crystal & system & functional & remark & result \\
\hline
InGaZnO$_4$ quenched into the amorphous state at 270 K ps⁻¹ & In atom (bonded to 5 O; 2.42 Å from the defect) at interstitial H (charge +1; as a hydroxyl; nearest metals In at 2.4 Å, In at 2.6 Å, Zn at 2.8 Å, Zn at 2.8 Å and Ga at 2.8 Å) & LAK on r²SCAN geometries & such values missed their lab check, which had only other elements; a learned potential made the glass & ¹¹⁵In nuclear quadrupole coupling constant (C_Q) -250 MHz \\
S substituting for Al at the Σ5 (210)[001] symmetric tilt grain boundary in L12 Al3Sc & 0.89 solute atoms per nm² & r2SCAN & not checked against measurements & most-stable-site segregation energy, bulk Al$_3$Sc same-site reference, negative when bound -1.39 eV \\
bare Ru(0001) & bis(ethylcyclopentadienyl)ruthenium adsorbed on a full inhibitor layer of butylamine (bound by BuNH2 → C4H10N* + ½ H2; 2.5 per nm²), less one molecule per cell,, 1.57 nm² cell & transition-state theory on r²SCAN+rVV10 & not checked against measurements; with estimated vibrations & Arrhenius parameter E$_a$ of molecular desorption at 250 °C 1.82 eV; log10 of the prefactor of molecular desorption in s⁻¹ at 250 °C 18.5; log10 of the molecular desorption rate constant in s⁻¹ at 150 °C -3.2; log10 of the molecular desorption rate constant in s⁻¹ at 250 °C 0.9; log10 of the molecular desorption rate constant in s⁻¹ at 350 °C 3.7 \\
the gas-phase reaction [Sr(NH2)2]2 → 2 Sr(NH2)2 & - & a collision-limit estimate on PBE0-D3(BJ) & not checked against measurements & common logarithm of an upper bound on the high-pressure-limit rate constant in s⁻¹ at 200 °C -12.0; common logarithm of an upper bound on the high-pressure-limit rate constant in s⁻¹ at 300 °C -6.6; common logarithm of an upper bound on the high-pressure-limit rate constant in s⁻¹ at 400 °C -2.9 \\
polar Pca2₁ phase of Hf$_{0.5}$Zr$_{0.5}$O$_2$ with 12.5 cat.% Sc and 12.5 cat.% Nb & all stresses relaxed to zero, one SQS model Hf$_{12}$Zr$_{12}$Sc$_4$Nb$_4$O$_{64}$, homogeneous (not domain-wall) switching with polar and spacer layers swapped & HSE06 on r²SCAN+rVV10 geometries & another path to the same state is lower & computed VBM–CBM gap (at the transition state) 5.0 eV \\
amorphous 4:2:3 indium-gallium-zinc oxide & Zn atom (bonded to 4 O at 1.91 to 2.06 Å), quenched sample no. 2, free of defects & LAK on r²SCAN geometries & such values missed their lab check; a learned potential made the glass & C_Q (e²qQ/h) of ⁶⁷Zn 25.6 MHz \\
gaseous IrCl4 & name: iridium tetrachloride & PBE0-D3(BJ)//ωB97X-D3(BJ) & - & ΔE$_{el}$(quartet → doublet) 0.29 eV \\
reaction Ir(CH2CHCH2)3(g) + AlCl3(g) + 3 H2(g) → IrAl(s) + 9/2 C2H4(g) + 3 HCl(g) & - & r²SCAN+rVV10//rev-vdW-DF2 & this method missed its lab check, putting depositions too far uphill & ZPE-uncorrected reaction energy (electronic energies only) 1.03 eV; ΔG$_{rxn}$ (200 °C, each gas at 1 bar) -1.03 eV; ΔG$_{rxn}$ (300 °C, each gas at 1 bar) -1.48 eV; ΔG$_{rxn}$ (400 °C, each gas at 1 bar) -1.91 eV \\
gaseous ReO3Br⁺ & doublet, cation of: bromotrioxorhenium & ωB97X-D3(BJ) & - & max. Hirshfeld spin on any one O atom 0.89; Hirshfeld atomic spin population of bromine -0.02 \\
W on Se's site in free-standing monolayer WSe2 (2H) under 2% biaxial tension & - & HSE06 & such values missed their lab check & trap level E$_t$ − E$_v$ (2+/+) -0.36 eV; trap depth E$_c$ − E$_t$ (2+/+) 2.16 eV; position of the +2/+1 defect transition level relative to E$_{vac}$ -5.92 eV; trap level E$_t$ − E$_v$ (+/0) 0.49 eV; trap depth E$_c$ − E$_t$ (+/0) 1.31 eV; position of the +1/0 defect transition level relative to E$_{vac}$ -5.08 eV \\
boundary in a bicrystal of WC-type TaN twinned on (41-54) & - & r2SCAN & a lower structure may exist & nearest-neighbour N–N spacing (minimum) 2.52 Å; nearest-neighbor N-Ta distance (shortest) 1.99 Å; nearest-neighbour Ta–Ta spacing (minimum) 2.78 Å \\
interstitial C at the coincidence interface of Al3Sc(111) with two sheets of graphene & area per solute 0.87 nm², commensurate at 3:16 surface cells, twist angle of 30°, in-plane strains of 1.8% and 1.8% in the graphene & r²SCAN+rVV10 & the same calculation in r2SCAN missed its lab check; an idealized interface, with no sites tried inside the graphene; may not be fully relaxed & W$_{sep}$(with solute) − W$_{sep}$(clean) per solute atom (Rice-Wang, solute on the graphene fracture surface) 6.07 eV; change in the work of separation per area (solute on the graphene fracture surface) 1.12 J/m² \\
tBuNH2 adsorbed on bare Mo(110) & non-dissociative adsorption, θ = 0.89 nm⁻² & rev-vdW-DF2 & - & shortest bond from adsorbate N to surface Mo 2.33 Å \\
a-Al$_2$O$_3$/a-InGaZnO$_4$ interface with a nearby oxygen vacancy & 2.0 Å into the amorphous Al2O3 from interface 2, total charge +1, reaction: H in the O vacancy → the vacancy + H on a nearby anion & r²SCAN + harmonic transition-state theory & one path at one site in one model; an end point may not be fully relaxed; only H's modes are counted; no tunnelling; not checked against measurements & factor by which the forward reaction is faster with hydrogen than with deuterium at 125 °C 1.5; factor by which the forward reaction is faster with hydrogen than with deuterium at 400 °C 1.4; hydrogen-to-deuterium isotope effect on the backward reaction rate at 125 °C 3.8; hydrogen-to-deuterium isotope effect on the backward reaction rate at 400 °C 2.3 \\
amorphous 3:2:1 indium-gallium-zinc oxide & In atom (with a share of the trapped electrons; neighbours O at 2.11, 2.14, 2.28 and 2.57 Å; nearest metal In at 2.87 Å; 2.08 Å from the defect) at an O vacancy (charge 0; the missing O was bonded to 2 In and 2 Ga; nearest metals In at 2.1 Å, In at 2.1 Å, Ga at 2.1 Å, Ga at 2.4 Å and In at 3.5 Å) & r2SCAN & not checked against measurements; a learned potential made the glass; with the core hole its sign may differ & In 1s binding energy shift without final-state effects, relative to the In average in the defect-free film 0.20 eV; initial-state In 1s core-level binding energy shift relative to the same atom in the defect-free structure 0.23 eV \\
gaseous InH(NHMe) & name: hydrido(methylamido)indium & ωB97M-V//ωB97X-D3(BJ) & not checked against measurements & AEA 1.57 eV \\
cubic rocksalt (B1) Al$_{0.67}$Sc$_{0.33}$N doped with titanium on 12.5% of the cation sites, charge-balanced by vacancies on 4.17% of the cation sites & stress-free, Al$_{24}$Sc$_{16}$Ti$_6$N$_{48}$ SQS supercell, one configuration & HSE06 on r²SCAN+rVV10 geometries & the same calculation in r2SCAN+rVV10 missed its lab check & energy relative to the wurtzite phase 18.7 meV per formula unit \\
C_Si in TiSi(210) (Si/Ti-terminated, site depth 0.7 Å) & axes b < c < a & rev-vdW-DF2 & - & height h of C above the top atoms of the bare surface -1.19 Å; off-site displacement of C 0.57 Å; closest carbon–silicon contact distance 2.06 Å; closest carbon–titanium contact distance 2.21 Å; q$_{Bader}$(C) -1.77 e; maximum host-atom displacement 0.28 Å \\
unsupported (001) nanosheet comprising 4 cationic layers of orthorhombic Pca21-HfO$_2$ & polar along c, 2 O removed from each face per 26 Å² cell and 2 F added per O removed, polarity labels refer to the as-cut slab & LDA on r²SCAN+rVV10 geometries & not checked against measurements; the film left that phase as it relaxed, and what it became depends on the search & surface excess energy per unit area, averaged over the top and bottom surfaces and referenced to the crystal and free HF and H$_2$O at 0 K -1.555 J/m^2; excess energy over the bulk monoclinic (P21/c) polymorph and free HF and H$_2$O molecules at 0 K -587.1 meV per cation; E$_{vac}$(P+ face) − E$_{vac}$(P− face) 0.00 eV \\
Si(100)-(2×1), with one NH2 and one H on each dimer, and every NH2 on the same side of the row & surface N atom (bonded to 2 H, and to Si of the adsorbate; donating an H bond to Cl, donating an H bond to N; 1.4 Å above the adsorbate-free surface's top heavy atom) beside reacted SiH2Cl2 (split into ClH4NSi (with NH2 from the slab, with no bond to the surface) and Cl (on Si)), coverage 0.85 per nm² & r²SCAN ΔSCF on r²SCAN+rVV10 geometries & its lab check passed, but had no case like this; other products may be lower & E$_B$(N 1s) (adsorbate-free surface E$_{vac}$ = 0, calibrated to one experimental line) 402.71 eV \\
cation-deficient wurtzite AlN with 2.08% of cation sites vacant to compensate Si on 6.25% of cation sites & (0001)-oriented film at 0% biaxial strain, single Al$_{44}$Si$_3$N$_{48}$ special quasirandom structure & r²SCAN+rVV10 & not checked against measurements & open-circuit LA velocity along c, v$_L$^D 11.09 km s⁻¹ \\
interstitial F in amorphous In-Ga-Zn oxide (In:Ga:Zn = 2:1:3) & at a site where it rests at charge -1 as a fluoride ion, with F bonded to Zn at 1.99 Å, Zn at 2.00 Å, Zn at 2.34 Å, Zn at 2.36 Å, Fermi level at the conduction band minimum, against ½F2 & HSE06 (relaxed in HSE06) & a learned potential made the glass; not checked against measurements; one site in one model; includes a lasting rearrangement of the glass & formation energy of the defect in the -1 charge state -2.75 eV \\
aqueous conversion of [Mn(NH3)6]³⁺ (octahedral, quintet) to [Mn(NH3)6]³⁺ (octahedral, triplet) & - & LC-ωPBE-D3(BJ)/SMD//B3LYP-D4 with no outer waters & not checked against measurements & change in standard Gibbs free energy at 25 °C 16.7 kJ mol⁻¹ \\
α-cristobalite SiO2(101) with 4.9 single silanols per nm² & C atom (in a molecule with no bond to the surface; bonded to O and 2 C; one of 2 alike) of intact adsorbed acetylacetone (enol), coverage 0.61 per nm² & PBEsol ΔSCF on r²SCAN+rVV10 geometries & its lab check passed, but had no case like this & E$_B$(C 1s) (adsorbate-free surface E$_{vac}$ = 0, calibrated to one experimental line) 293.11 eV \\
aqueous [PdCl4]²⁻ & square planar, singlet & B3LYP-D4/C-PCM with no outer waters & - & ZPE 10.5 kJ mol⁻¹; symmetric Pd–L stretch frequency (harmonic) 274 cm^-1; coordination number of palladium 4 \\
polar orthorhombic (Pca21) ZrO2 with Ti on 6.25% of the cation sites & (001) film at -1% biaxial strain, one quasi-random Zr30Ti2O64 cell, single domain, axis 1 the long one and 3 along the polarization as counted from fluorite & r²SCAN+rVV10 & not checked against measurements & piezoelectric stress constant e33 -1.53 C/m²; piezoelectric stress constant e31 -1.86 C/m²; piezoelectric stress constant e32 -2.26 C/m²; piezoelectric stress constant e15 -0.28 C/m²; piezoelectric stress constant e24 0.82 C/m² \\
gas-phase reaction YCp2Me → YCp2 + Me & - & a collision-limit estimate on ωB97M(2)//PBE0-D3(BJ) & not checked against measurements & common logarithm of an upper bound on the high-pressure-limit rate constant in s⁻¹ at 200 °C -13.8; common logarithm of an upper bound on the high-pressure-limit rate constant in s⁻¹ at 300 °C -8.3; common logarithm of an upper bound on the high-pressure-limit rate constant in s⁻¹ at 400 °C -4.4 \\
gas-phase dissociative electron attachment e⁻ + AlH2Ph → AlHPh⁻ + H & - & PBE0-D3(BJ)//ωB97X-D3(BJ) & not checked against measurements & thermodynamic threshold energy at 0 K 2.31 eV \\
all-amorphous HfO$_2$-on-In$_3$GaZn$_2$O$_8$ stack & Zn atom (bonded to 3 O at 1.98 to 2.13 Å and 1 Ga at 2.48 Å; 3.0 Å from the defect's centre; 1.3 Å into the amorphous In3GaZn2O8 from the interface) at an O vacancy with added H (charge +1; 0.4 Å into the amorphous HfO2 from the interface) in a stack & r²SCAN ΔSCF on HSE06 geometries & atoms' shifts narrowly missed their lab check; one small model of the interface; atoms move off their sites; the passivant doesn't stay bonded at the defect & Zn 2p CLS vs. the same atom with the defect absent 0.43 eV \\
bare Cu(111) & reaction RuO4 → RuO3* + O* at a full inhibitor layer of ethanol (bound by EtOH → C2H5O* + ½ H2; 4.7 per nm²), less one molecule per cell,, 1.48 nm² cell & r²SCAN+rVV10 & an unconfirmed saddle; the inhibitors move aside, over an unknown barrier & interatomic distance between the reacting ruthenium and oxygen atoms at the transition state 2.07 Å; interatomic distance between the reacting ruthenium and copper atoms at the transition state 2.60 Å; interatomic distance between the reacting oxygen and copper atoms at the transition state 2.40 Å \\
one In atom on free-standing monolayer 1H-MoTe2 with O in place of one Te of the upper face & at the transition state for passing through & r²SCAN+rVV10 & - & deformation energy of the sheet 4.16 eV \\
intermediate of the gas-phase ligand exchange Ir(acac)(CO)2 + SiH2Cl2 → IrH(CO)2 + SiHCl2OC(CH3)(CHC(CH3)(O)) & singlet, whose only reacting bonds are the old Ir-O and the new Ir-H, off the path; acac: acetylacetonate & PBE0-D3(BJ)//ωB97X-D3(BJ) & not checked against measurements & H − H(separated reactants) at 298 K -49.5 kJ mol⁻¹ \\